Computed values

the gas-phase ion-pair formation e⁻ + BOF2 → BOF⁺ + F⁻ + e⁻
functional: CCSD(T)//ωB97X-D3(BJ)
remark: not checked against measurements
thermochemical threshold E_th(0 K): 12.82 eV

the gas-phase dissociative ionization e⁻ + SiH2(thf) → SiH2 + THF⁺ + 2 e⁻, thf: tetrahydrofuran
functional: PBE0-D3(BJ)//ωB97X-D3(BJ)
remark: not checked against measurements
thermochemical threshold E_th(0 K): 10.05 eV

the gas-phase dissociative electron attachment e⁻ + CdI2 → CdI⁻ + I
functional: r²SCAN-D4//ωB97X-D3(BJ)
remark: not checked against measurements
thermochemical threshold E_th(0 K): 0.50 eV

the gas-phase ion-pair formation e⁻ + VS2 → VS⁺ + S⁻ + e⁻
functional: ωB97M-V//ωB97X-D3(BJ)
remark: not checked against measurements; unsure, as CCSD(T) disagrees; spin-contaminated
thermochemical threshold E_th(0 K): 9.23 eV

the gas-phase dissociative ionization e⁻ + Nb(NEt2)3 → Nb(NEt2)2 + NEt2⁺ (rearranged) + 2 e⁻
functional: B2GP-PLYP-D3(BJ)//ωB97X-D3(BJ)
remark: not checked against measurements
thermochemical threshold E_th(0 K): 8.43 eV

electron-impact dissociative attachment of PdOF gas forming PdO and F⁻
functional: CCSD(T)//ωB97X-D3(BJ)
remark: not checked against measurements
thermochemical threshold E_th(0 K): 0.57 eV

the gas-phase dissociative electron attachment e⁻ + CH2OH → CH2⁻ + OH, parent molecule: hydroxymethyl radical
functional: ωB97M-V//ωB97X-D3(BJ)
remark: not checked against measurements
thermochemical threshold E_th(0 K): 3.91 eV

gas-phase dissociative attachment (e + SiH2(OSiH3) → SiH3O⁻ + SiH2)
functional: PBE0-D3(BJ)//ωB97X-D3(BJ)
remark: not checked against measurements
thermochemical threshold E_th(0 K): 1.45 eV

gas-phase dissociative ionization e⁻ + HfCp2Br → HfCp2⁺ + Br + 2 e⁻
functional: ωB97M-V//ωB97X-D3(BJ)
remark: not checked against measurements
thermochemical threshold E_th(0 K): 10.03 eV

O⁺ fragment ion production via e⁻ + NbO2 → NbO + O⁺ + 2e⁻ in the gas phase
functional: PBE0-D3(BJ)//ωB97X-D3(BJ)
remark: not checked against measurements
thermochemical threshold E_th(0 K): 20.09 eV

gas-phase dissociative electron attachment e⁻ + BH2(iPr) → BH2 + iPr⁻
functional: ωB97M-V//ωB97X-D3(BJ)
remark: not checked against measurements
thermochemical threshold E_th(0 K): 4.51 eV

dissociative electron ionisation of an isolated IrH(PF3)3 molecule into IrH(PF3)2⁺, neutral PF3 and 2 outgoing electrons
functional: ωB97M-V//ωB97X-D3(BJ)
remark: not checked against measurements
thermochemical threshold E_th(0 K): 10.01 eV

the gas-phase dissociative ionization e⁻ + CrO2HEt → Cr(O)HEt + O⁺ + 2 e⁻
functional: ωB97M-V//ωB97X-D3(BJ)
remark: not checked against measurements; unsure, as CCSD(T) disagrees; the double hybrid and the other functionals disagree
thermochemical threshold E_th(0 K): 18.55 eV

the gas-phase dissociative electron attachment e⁻ + CHFClI → CHFI⁻ + Cl
functional: r²SCAN-D4//ωB97X-D3(BJ)
remark: not checked against measurements
thermochemical threshold E_th(0 K): 1.87 eV

reaction Si(CF3)F(g) + e⁻ → SiF⁺(g) + CF3⁻(g) + e⁻
functional: CCSD(T)//ωB97X-D3(BJ)
remark: not checked against measurements
thermochemical threshold E_th(0 K): 8.62 eV

gas-phase dissociative electron attachment e⁻ + Se(NH2)(OiPr) → Se(OiPr)⁻ + NH2
functional: ωB97M-V//ωB97X-D3(BJ)
remark: not checked against measurements
thermochemical threshold E_th(0 K): 0.74 eV

gas-phase dissociative ionization e⁻ + c-C5F8 → C5F7⁺ (SMILES F[C]1C(F)=C(F)C(F)(F)C1(F)F) + F + 2 e⁻, parent molecule: octafluorocyclopentene
functional: r²SCAN-D4//ωB97X-D3(BJ)
thermochemical threshold E_th(0 K): 12.94 eV

gas-phase ion-pair dissociation e⁻ + CClBr2 → CBr2⁺ + Cl⁻ + e⁻
functional: PBE0-D3(BJ)//ωB97X-D3(BJ)
remark: not checked against measurements
thermochemical threshold E_th(0 K): 8.28 eV

the gas-phase ion-pair formation e⁻ + Se(NH2)2 → Se(NH2)⁺ + NH2⁻ + e⁻
functional: r²SCAN-D4//ωB97X-D3(BJ)
remark: not checked against measurements
thermochemical threshold E_th(0 K): 10.21 eV

the gas-phase dissociative ionization e⁻ + CuF2 → CuF⁺ + F + 2 e⁻
functional: r²SCAN-D4//ωB97X-D3(BJ)
remark: not checked against measurements
thermochemical threshold E_th(0 K): 14.30 eV

gas-phase dissociative ionization e⁻ + Mg(iPr-amd)2 → Mg(iPr-amd)⁺ + iPr-amd + 2 e⁻, iPr-amd: N,N'-diisopropylacetamidinato
functional: ωB97M-V//ωB97X-D3(BJ)
remark: not checked against measurements
thermochemical threshold E_th(0 K): 10.23 eV

electron-attachment-induced dissociation of gaseous MgCl into Cl⁻ and a neutral magnesium atom
functional: r²SCAN-D4//ωB97X-D3(BJ)
remark: not checked against measurements
thermochemical threshold E_th(0 K): -0.04 eV

gas-phase dissociative ionization e⁻ + MoCl(OMe) → Mo(OMe)⁺ + Cl + 2 e⁻
functional: PBE0-D3(BJ)//ωB97X-D3(BJ)
remark: not checked against measurements
thermochemical threshold E_th(0 K): 11.45 eV

the gas-phase ion-pair formation e⁻ + CH2Br2 → CH2Br⁺ + Br⁻ + e⁻
functional: ωB97M-V//ωB97X-D3(BJ)
remark: not checked against measurements
thermochemical threshold E_th(0 K): 8.02 eV

the gas-phase dissociative electron attachment e⁻ + MoCl2Br2 → MoCl2Br⁻ + Br
functional: PBE0-D3(BJ)//ωB97X-D3(BJ)
remark: not checked against measurements
thermochemical threshold E_th(0 K): 0.38 eV

gas-phase dissociative ionization e⁻ + Ta(NEt)F3 → TaF3⁺ + NEt + 2 e⁻
functional: ωB97M-V//ωB97X-D3(BJ)
remark: not checked against measurements
thermochemical threshold E_th(0 K): 13.91 eV

the gas-phase dissociative ionization e⁻ + InMe(OMe) → InMe⁺ + OCH3 + 2 e⁻
functional: ωB97M-V//ωB97X-D3(BJ)
remark: not checked against measurements
thermochemical threshold E_th(0 K): 9.20 eV

As(SiH3)⁻ + SiH3⁺ ion-pair channel of gas-phase As(SiH3)2 under electron impact
functional: PBE0-D3(BJ)//ωB97X-D3(BJ)
remark: not checked against measurements
thermochemical threshold E_th(0 K): 9.33 eV

reaction GaH(NH2)(g) + e⁻ → GaH⁺(g) + NH2⁻(g) + e⁻
functional: CCSD(T)//ωB97X-D3(BJ)
remark: not checked against measurements
thermochemical threshold E_th(0 K): 9.94 eV

the gas-phase dissociative ionization e⁻ + BMe2F → BMe2⁺ + F + 2 e⁻
functional: B2GP-PLYP-D3(BJ)//ωB97X-D3(BJ)
remark: not checked against measurements
thermochemical threshold E_th(0 K): 13.24 eV

I⁺ fragment ion production via e⁻ + WI3 → WI2 + I⁺ + 2e⁻ in the gas phase
functional: CCSD(T)//ωB97X-D3(BJ)
remark: not checked against measurements; includes a large, rough spin-orbit shift
thermochemical threshold E_th(0 K): 13.25 eV

gas-phase dissociative electron attachment e⁻ + GeHEt2 → GeHEt⁻ + C2H5
functional: PBE0-D3(BJ)//ωB97X-D3(BJ)
remark: not checked against measurements
thermochemical threshold E_th(0 K): 1.12 eV